crystal & symmetry & case & theory & remark & result \\
\hline
InGaSc5Sb7 & R3m & on the lattice of InGaAl5Sb7 & LDA & - & calculated smallest direct gap 0.458 eV \\
Sc3AlO & Pm-3m & +3% biaxial strain in the (111) plane & MACE-MPA-0 (machine-learned potential) & - & volume 18 Å³ per atom \\
TiSeS4 & P2/m & - & PET-OMAD-S+D3(BJ) (machine-learned potential) & doubtful: it relaxed to a cell whose proportions differ from the given one's by over 8% & formation energy -0.7 eV per atom \\
Ir2Ni & Cmmm & - & r²SCAN & doubtful: it includes the strain energy of another functional's geometry & energy relative to the I4/mmm order 22.25 meV/atom \\